Calculated properties

Task: estimate the r2SCAN+rVV10//rev-vdW-DF2 result for the H2O* + F* → HF* + OH* step on the (111) surface of Pt (remark: not checked against measurements).
Answer: reaction energy with each species adsorbed separately 0.15 eV

Task: estimate the r2SCAN molecular dynamics result for the recoil ejection of O from the surface of chlorinated m-HfO2(-111) with 2.3 on-top Cl and 6.9 bridge-site Cl per nm² (one run with a 14.02 eV kick on the O atom 2.20 Å under the highest atom, 3-fold O-Hf bonded to the surface, 50° from the outward normal at a random open azimuth, 1.31 nm² surface cell at 0 K) (remark: may be off, as the trajectory didn't conserve energy well).
Answer: highest force resisting the escape of O from the surface 5.74 eV/Å, height of the O atom above its initial position when the force peaks 1.09 Å, θ_exit (from the surface normal, as the O comes clear) 60 degrees, E∥ of O as it clears the surface 1.47 eV, slab kinetic energy at the moment of O escape 1.62 eV and largest substrate-atom displacement u_max at the instant the emitted O gets clear 0.90 Å

Q: What does HSE06 give for a Pd_i center in rhombohedral yttrium oxide fluoride [#166] (Δμi = 0 for all elements, relative to the elemental phases) (remark: a lower state may be missing; a hybrid suits this metal reservoir poorly; not checked against measurements)?
A: The formation energy in the 0 charge state with the Fermi level at the valence band maximum is 4.34 eV and the formation energy in the -2 charge state with the Fermi level at the valence band maximum is 15.79 eV.

Q: What does r2SCAN molecular dynamics give for the recoil ejection of O from the surface of clean monoclinic ZrO2(-111) surface (kick 25° from the outward normal at a random open azimuth to the outermost O, which has 2 O-Zr bonds to the surface, 1.33 nm² cell at 0 K, single trajectory after a 13.18 eV recoil)?
A: The potential energy change at 58.09 fs is 9.15 eV.

Task: estimate the RPBE result for an individual Cu adatom at the Ag(111) B-step with triangular microfacets.
Answer: total-energy difference, adatom at the base of the step minus adatom on the terrace -0.411 eV

Q: What does HSE06 ΔSCF on r2SCAN+rVV10 geometries give for a C atom (in C4H12N, which has no bond to the surface; bonded to 2 H and 2 C; one of 2 alike) of reacted BuNH2 (turned into C4H12N (with H from the slab, with no bond to the surface)) on hydroxylated anatase TiO2(001) surface (4.7 terminal OH/nm²) (adsorbed at an areal density of 0.78/nm²) (remark: not checked against measurements; the real surface's full reconstruction is left out; other products may be lower)?
A: The core-level C 1s binding-energy shift (relative to C bonded to 2 H and 2 C in gaseous BuNH2, a mean over 2 such atoms) is 0.16 eV.

Task: estimate the ωB97X-D3(BJ) result for the product adduct in the gas-phase ligand-exchange reaction of NiCl2 with SiH2I2 to give NiClI and SiH2ClI (spin multiplicity 3).
Answer: Si–Cl separation for the bond created by the reaction 2.02 Å and Si-Cl Mayer bond order (bond formed by the reaction) 1.23

Task: estimate the r2SCAN+rVV10//rev-vdW-DF2 result for Al(C2H5)(CH3) adsorbed on Al-terminated D023-ZrAl3(110) (remark: the same calculation in rev-vdW-DF2 missed its lab check; some starts fell apart, so it may be short-lived).
Answer: formation energy relative to Al(s), CH4(g) and H2(g) 1.48 eV

Q: What does HSE06 on r2SCAN+rVV10 geometries give for AlN, layered hexagonal, buckling suppressed by constraint, cation-site dopants Mg (25%) and Ta (12.5%) (epitaxial constraint: wurtzite-phase (0001), biaxial strain -3%, single quasirandom configuration, Al30Mg12Ta6N48) (remark: this method missed its lab check)?
A: The calculated electronic band gap (counting any defect levels) is 1.68 eV.

Q: What does optB86b-vdW on r2SCAN geometries give for iridium diffusion via vacancies in AlTi2N [#194] (Al-site substitutional–vacancy pair, vacancy also on the Al site) (remark: not checked against measurements)?
A: The Eb(solute–vacancy), with Eb > 0 for attraction is 0.03 eV.

Task: estimate the BEEF-vdW on rev-vdW-DF2 geometries result for an ordered monolayer of the carboxylic acid C3H6O2 (R-COOH → RCOO* + ½ H2, R = ethyl) on clean Ni(111) (coverage 3.85 molecules nm⁻², 1 per surface cell) (remark: not checked against measurements; uncertain by about 0.2 μB).
Answer: FM slab spin moment difference, coated minus uncoated 0.1 μB per molecule

Task: estimate the r2SCAN molecular dynamics result for a primary knock-on antimony atom in Sb2Te3 (antimony tritelluride) (tetradymite, 6 × Te coordination, 140-atom box at 0 K, r2SCAN+rVV10 equilibrium lattice, recoil about 3° off [10-10] and 42° off a bond, impact parameter 2.1 Å to the Te atom 2.4 Å downstream, one 9.95 eV trajectory).
Answer: distance of the primary knock-on atom (PKA) from its initial position at 8.03 fs 0.32 Å, distance of the primary knock-on atom (PKA) from its initial position at 10.9 fs 0.43 Å, distance of the primary knock-on atom (PKA) from its initial position at 16.71 fs 0.65 Å, distance of the primary knock-on atom (PKA) from its initial position at 22.72 fs 0.88 Å, distance of the primary knock-on atom (PKA) from its initial position at 35.83 fs 1.32 Å and distance of the primary knock-on atom (PKA) from its initial position at 51.38 fs 1.75 Å

Task: estimate the PBEsol result for Y- and H-doped o-HfO2 (Pca2₁), Y on 3.12% of cation sites and H on 1.56% of anion sites (no applied stress, random alloy modelled by one Hf31YO63H SQS, single-domain, axis convention: 1 the longest axis, 3 parallel to P on the fluorite-referenced branch) (remark: not checked against measurements).
Answer: piezoelectric coefficient e33 -1.31 C m⁻², piezoelectric coefficient e31 -1.46 C m⁻², piezoelectric coefficient e32 -1.37 C m⁻², piezoelectric coefficient e15 -0.21 C m⁻² and piezoelectric coefficient e24 0.66 C m⁻²

Task: estimate the rev-vdW-DF2 result for the reaction Ru(PF3)2* → Ru(PF3)* + PF3* on Ru/Si-terminated CsCl-type RuSi(110) precovered with 6.2 P per nm² (slab cell with a surface area of 0.97 nm²) (remark: this method missed its lab check on clean surfaces' barriers; the surface itself rearranges; the layer rearranges into a higher form than its reference, and a lower one may exist; the clean surface was searched harder than the layer; the clean surface's value is doubtful).
Answer: ETS(covered) − ETS(clean), both relative to the gas phase -0.27 eV

Q: What does a mean-field microkinetic model on optB88-vdW//rev-vdW-DF2 (worse than guessing on published processes) give for deposition of rhodium on Rh(100) by thermal ALD cycles of Rh(CF3COCHCOCF3)(CO)2/HCOOH (doses: 10 Pa for 2 s then 100 Pa for 10 s, with 5 s purges, hfac: hexafluoroacetylacetonate) (remark: this model missed its lab check; the model has no sink for the precursor's carbon, so any that stays limits growth; no growth of Rh, with solid C favoured; that may be false, as this functional puts deposition too far uphill; the cycles swing, perhaps falsely, and their mean is taken)?
A: The net Rh deposition per ALD cycle at 300 °C is 0.12 atoms/nm² and the net Rh deposition per ALD cycle at 400 °C is 0.073 atoms/nm².

Q: What does r2SCAN+rVV10 give for the TiN/o-ZrO2/TiN stack in short circuit ((001)-oriented Pca2_1 film, Ti-terminated (111) electrodes) (8 cation planes thick, rock-salt TiN strained to fit the film, abrupt single-domain model, polarization counted from cubic fluorite, with 1/2 O added and 1/2 H added for each outermost cation at its top interface, polarized toward the top interface, planes counted from the interface that the polarization points away from) (remark: not checked against measurements)?
A: The out-of-plane polar cation–anion displacement in cation layer 8 is -0.02 Å.